## Sc$_2$Rh$_4$Cu$_2$B (I4/mmm, #139), neutral Sc-on-Cu antisite defect (Sc$_\text{Cu}$), 36-atom host supercell
r²SCAN results
density of electronic states g(E) within roughly 0.4 eV on either side of the Fermi level: 0.239 states/eV per atom

## TaW$_2$Mo (P4/mmm, #123), Nb-on-Ta substitution (Nb$_\text{Ta}$), 1 out of 8
vdW-DF2 results
remark: doubtful: it includes the strain energy of another functional's geometry
substitution energy E$_{sub}$: 0.10 eV

## B3N2As (P3m1), neutral B-on-As antisite (site 2 of 2), 48-atom cell
r²SCAN results
density of electronic states g(E) within roughly 0.4 eV on either side of the Fermi level: 0.044 states/eV per atom

## MoCo$_3$Ge$_4$ (R3, #146)
PET-OMat-S (machine-learned potential) results
elastic modulus C$_{44}$: 69.17 GPa
highest Γ-point phonon frequency of the simulation cell: 298.4 cm⁻¹
Poisson's ratio (Hill): 0.313
isotropic aggregate V$_P$: 5.252 km s⁻¹
v$_t$ (polycrystal): 2.738 km s⁻¹
Debye temperature derived from elastic moduli: 382.2 K